With r2SCAN, we obtain for monoclinic KV₃O₇ (space group C2/m, no. 12) a heat of formation of -2.6 eV/atom. With r2SCAN, we obtain for CaGe6N8 (space group Imm2) a calculated density of 4.78 g cm⁻³, a formation energy with respect to competing phases of 44 meV atom⁻¹ and a crystal binding energy relative to isolated atoms of 4.53 eV/atom. With rev-vdW-DF2, we obtain for MgPb2 (space group P63/mmc) a heat of formation of 0.0 eV/atom. Calculations on Cu3AsS4 (space group P-43m) with r2SCAN with the coupling to phonons yield a γ (r2SCAN, with SOC correction if any) of 5.74 mJ/(mol K²). With r2SCAN, we obtain for trigonal CaCd₂As₂ (space group P3̄m1, no. 164) a lattice contribution to the thermal conductivity along a at 300 K (Boltzmann transport, r2SCAN functional) of 2.54 W/(m·K), a b-axis lattice thermal conductivity at 300 K from the Boltzmann transport equation with r2SCAN of 2.54 W/(m·K), a phonon thermal conductivity along the c axis at 300 K from r2SCAN Boltzmann transport calculations of 2.09 W/(m·K), a phonon MFP at 50% of cumulative κ_L at 300 K from the Boltzmann transport equation with r2SCAN of 39.2 nm, a direction-averaged phonon thermal conductivity of the isotopically pure crystal at 300 K from the Boltzmann transport equation with r2SCAN of 2.40 W/(m·K) and a four-phonon scattering rate of heat-carrying phonons normalized to their total rate at 300 K (Boltzmann equation, r2SCAN functional) of 7.9 %. Calculations on cubic Sc₂AgHg (space group Fm3̄m, no. 225) with r2SCAN yield a root-mean-square Fermi speed ⟨v_F²⟩^(1/2) of 4.80 10⁵ m/s, a plasma frequency along the a axis of 4.57 eV, a plasma frequency along the b axis of 4.57 eV and a plasma energy along the c direction of 4.57 eV. Calculations on the (100) tetragonal SrAg₈Al₄ surface (space group I4/mmm, no. 139) with r2SCAN yield a specific surface energy of 1.0 J m-2. With r2SCAN, we obtain for the (021) orthorhombic Hf₃CAs surface (space group Cmcm, no. 63) a specific surface energy of 2.1 J m-2. Calculations on orthorhombic BaCr₂O₄ (space group Pmmn, no. 59) (temperature: 300) with Boltzmann equation in PET-OMat, on a structure that the potential relaxed and DFT didn't (remark: without scattering by spins) yield a lattice contribution to the thermal conductivity along b at 300 K (Boltzmann transport, ML interatomic potential) of 5.31 W/(m·K) and a c-axis lattice thermal conductivity at 300 K from the Boltzmann transport equation with a machine-learned potential of 16.98 W/(m·K). Calculations on the (210) rutile-type RuO₂ surface with r2SCAN yield a specific surface energy of 1.6 J m-2. With r2SCAN+rVV10, we obtain for ZnAlAsS (space group R3m) a maximum directional lattice thermal conductivity at 300 K from the Boltzmann transport equation with r2SCAN of 19.67 W/(m·K). Calculations on tetragonal Sc₄GaS₃ (space group I4/mmm, no. 139) with r2SCAN yield a line resistivity at 8 nm linewidth and 300 K (square cross-section, r2SCAN) of 50.4 μΩ·cm.